First-principles data

* [RuBr(H2O)5]+ (solvent: water), octahedral coordination, spin singlet: B3LYP-D4/C-PCM with no outer waters bond length from Ru to Br 2.550 Å, shortest bond length from Ru to water 2.140 Å, longest bond length from Ru to water 2.172 Å
* Ba-alloyed RP Sr5Ti4O13 (1 Sr → Ba per 2 f.u.), stress-free, space group P1, the ideal Ruddlesden-Popper cell's axes a ≤ b, single domain at 0 K and fixed strain: PBEsol (remark: the same calculation in r2SCAN+rVV10 missed its lab check; a very soft mode makes the permittivity uncertain along one axis; functionals disagree over twofold along one direction; functionals disagree on whether it's polar; the cell is polar, so this may be a frozen ferroelectric's response) lowest principal static permittivity 52.6, middle principal static permittivity 340, highest principal static permittivity 590
* NiAl (space group Pm-3m, #221), F at a vacancy of Ni near Ni on Al's site: PBEsol + defect scattering theory (remark: not checked against measurements; another form has nearly the same energy) residual resistivity in the dilute limit 13.9 μΩ cm per at.%
* bare W(110) substrate, ordered monolayer of the thiol C6HF5S (R-SH → RS* + ½ H2, R = pentafluorophenyl), packing density 2.83 molecules/nm², 1 per supercell: rev-vdW-DF2 (remark: this kind of calculation missed its lab check; such changes were mostly too negative; a packing with broken molecules is lower, so the layer may not last) change in work function on coating -0.13 eV
* adsorbate-free Mo(110), band of the C-H stretch of CH bonded to two C and three Mo (mixed with the C-H stretch of CH bonded to two C, Mo and Pt; the higher in wavenumber of 2 such; one mode per cell) at the reacting site after the step Pt(MeCp)Me3 → Pt(MeCp)Me2* + Me*, cell area 1.1 nm²: r²SCAN+rVV10 (remark: such values missed their lab check in r2SCAN+rVV10; other bonds also changed, which the equation doesn't show; the product may have lower forms) harmonic wavenumber 3017 cm-1, anharmonic wavenumber (Morse estimate) 2877 cm-1, harmonic wavenumber with D in place of H 2219 cm-1
* the reaction Rh(CH2CHCH2)(CO)2* → Rh(CH2CHCH2)(CO)* + CO* on Al/Rh-terminated RhAl(110) precovered with 15.8 Al per nm², 1.01 nm² cell: r²SCAN+rVV10//rev-vdW-DF2 (remark: the same calculation in rev-vdW-DF2 missed its lab check on clean surfaces' barriers; the surface itself rearranges) activation barrier from the adsorbed reactant 0.53 eV, energy of the transition state relative to the gas-phase reactant -1.38 eV
* AlN, calcium–gallium defect pair (Ca_Al–Ga_Al), charge 0, spin 1/2, about C1 symmetry, nucleus: Al with 4 N at 1.86 to 1.93 Å, 1.93 Å from the atom with the most spin: HSE06 (remark: the isotropic part lacks core polarization) isotropic ²⁷Al hyperfine coupling a -22.1 MHz, axial ²⁷Al hyperfine coupling b (A∥ = a + 2b) 0.93 MHz
* beta-Si3N4 (space group P63/m), Hf on Si's site next to Mg on Si's site, charge -1, spin 1/2, about Cs symmetry, nucleus: Si with 4 N at 1.73 to 1.75 Å, 3.23 Å from the atom with the most spin, mean of 2 alike: r²SCAN on HSE06 geometries (remark: the isotropic part lacks core polarization) isotropic ²⁹Si hyperfine coupling a 3.60 MHz, axial ²⁹Si hyperfine coupling b (A∥ = a + 2b) -0.54 MHz